{"compound": "monoclinic FeSeCl₈", "space_group": "Cm", "method": "r2SCAN+rVV10", "average volume per atom [Å³/atom]": 25.7}